Simulation summary

AsCa2MgSb [Cmc2_1, #36] / r2SCAN (remark: signs depend on the cell's orientation) / second-harmonic generation coefficient d32: -10.6 pm/V / second-harmonic generation coefficient d31: 6.89 pm/V / second-harmonic generation coefficient d33: 0.58 pm/V
B5BaF3O7 [Cmc2_1, #36] / r2SCAN (remark: signs depend on the cell's orientation) / second-harmonic generation coefficient d31: -1.15 pm/V / second-harmonic generation coefficient d33: 0.95 pm/V / second-harmonic generation coefficient d32: 0.42 pm/V
BaK4O9Si3 [Ama2, #40] / r2SCAN (remark: signs depend on the cell's orientation) / second-harmonic generation coefficient d33: -0.61 pm/V / second-harmonic generation coefficient d31: 0.21 pm/V / second-harmonic generation coefficient d32: 0.07 pm/V
BaGaNdO7Zn3 [P6_3mc, #186] / r2SCAN (remark: signs depend on the cell's orientation) / second-harmonic generation coefficient d33: 2.24 pm/V / second-harmonic generation coefficient d31: -0.06 pm/V
MoSeTe [R3m, #160] / r2SCAN (remark: signs depend on the cell's orientation) / second-harmonic generation coefficient d33: 31.2 pm/V / second-harmonic generation coefficient d22: 12.6 pm/V / second-harmonic generation coefficient d31: -4.89 pm/V
BiGeO6Sb [P312, #149] / r2SCAN (remark: signs depend on the cell's orientation) / second-harmonic generation coefficient d22: -0.69 pm/V
CaLaAlO4 [I4mm] / r2SCAN (remark: signs depend on the cell's orientation) / second-harmonic generation coefficient d33: 1.98 pm/V / second-harmonic generation coefficient d31: -1.64 pm/V
Lu3O12Y5 [P1, #1] / r2SCAN (remark: signs depend on the cell's orientation) / second-harmonic generation coefficient d14: -0.02 pm/V / second-harmonic generation coefficient d31: 0.01 pm/V / second-harmonic generation coefficient d33: 0.01 pm/V / second-harmonic generation coefficient d32: 0.00 pm/V
F6GaNb [P312, #149] / r2SCAN (remark: signs depend on the cell's orientation) / second-harmonic generation coefficient d22: -1.98 pm/V
berlinite-type boron phosphate / r2SCAN (remark: signs depend on the cell's orientation) / second-harmonic generation coefficient d11: 0.71 pm/V
K3Nb(O2)4 (potassium tetraperoxoniobate) [I-42m, #121] / r2SCAN (remark: signs depend on the cell's orientation) / second-harmonic generation coefficient d14: -0.61 pm/V
AsSSe [P2_1, #4] / r2SCAN (remark: signs depend on the cell's orientation) / second-harmonic generation coefficient d16: 15.7 pm/V / second-harmonic generation coefficient d14: -10.0 pm/V / second-harmonic generation coefficient d23: 5.20 pm/V / second-harmonic generation coefficient d22: -1.91 pm/V
TeSe3O [P1] / r2SCAN (remark: signs depend on the cell's orientation) / second-harmonic generation coefficient d32: 11.0 pm/V / second-harmonic generation coefficient d31: 8.47 pm/V / second-harmonic generation coefficient d12: -4.24 pm/V / second-harmonic generation coefficient d22: -1.09 pm/V
GaO6Y3 [Cmc2_1, #36] / r2SCAN (remark: signs depend on the cell's orientation) / second-harmonic generation coefficient d33: -1.66 pm/V / second-harmonic generation coefficient d31: 1.03 pm/V / second-harmonic generation coefficient d32: 0.84 pm/V
V2O5 (vanadia) [Cc, #9] / r2SCAN (remark: signs depend on the cell's orientation) / second-harmonic generation coefficient d11: 25.1 pm/V / second-harmonic generation coefficient d33: 18.8 pm/V / second-harmonic generation coefficient d13: -6.27 pm/V / second-harmonic generation coefficient d12: 4.74 pm/V / second-harmonic generation coefficient d32: 3.89 pm/V / second-harmonic generation coefficient d31: 3.84 pm/V
GeNb2O6 [Cc, #9] / r2SCAN (remark: signs depend on the cell's orientation) / second-harmonic generation coefficient d13: -6.22 pm/V / second-harmonic generation coefficient d31: -6.21 pm/V / second-harmonic generation coefficient d33: -5.07 pm/V / second-harmonic generation coefficient d11: -3.36 pm/V / second-harmonic generation coefficient d12: -1.68 pm/V / second-harmonic generation coefficient d32: 0.52 pm/V
BaOSb2Sr3 [I4mm, #107] / r2SCAN (remark: signs depend on the cell's orientation) / second-harmonic generation coefficient d33: -13.9 pm/V / second-harmonic generation coefficient d31: 13.0 pm/V
AsFO [Cc, #9] / r2SCAN (remark: signs depend on the cell's orientation) / second-harmonic generation coefficient d11: 1.85 pm/V / second-harmonic generation coefficient d32: -0.62 pm/V / second-harmonic generation coefficient d12: -0.57 pm/V / second-harmonic generation coefficient d13: 0.35 pm/V / second-harmonic generation coefficient d31: -0.14 pm/V / second-harmonic generation coefficient d33: -0.04 pm/V
Ba2Sr2BiSbO [I4mm] / r2SCAN (remark: signs depend on the cell's orientation) / second-harmonic generation coefficient d33: 10.0 pm/V / second-harmonic generation coefficient d31: 0.46 pm/V
BaCaO6SrW [Cm, #8] / r2SCAN (remark: signs depend on the cell's orientation) / second-harmonic generation coefficient d33: -1.01 pm/V / second-harmonic generation coefficient d12: 0.90 pm/V / second-harmonic generation coefficient d31: 0.66 pm/V / second-harmonic generation coefficient d13: -0.47 pm/V / second-harmonic generation coefficient d32: 0.36 pm/V / second-harmonic generation coefficient d11: -0.24 pm/V
Cu3NbTe2Se2 [Cmm2] / r2SCAN (remark: signs depend on the cell's orientation) / second-harmonic generation coefficient d31: 33.8 pm/V / second-harmonic generation coefficient d33: -20.7 pm/V / second-harmonic generation coefficient d32: -13.8 pm/V
CsB3O5 [P212121] / r2SCAN (remark: signs depend on the cell's orientation) / second-harmonic generation coefficient d14: -1.15 pm/V
MgSiP2 (magnesium silicon phosphide) [Pna2_1, #33] / r2SCAN (remark: signs depend on the cell's orientation) / second-harmonic generation coefficient d33: 31.3 pm/V / second-harmonic generation coefficient d32: -20.2 pm/V / second-harmonic generation coefficient d31: -20.0 pm/V
BaBPO5 [P3121] / r2SCAN (remark: signs depend on the cell's orientation) / second-harmonic generation coefficient d11: 0.01 pm/V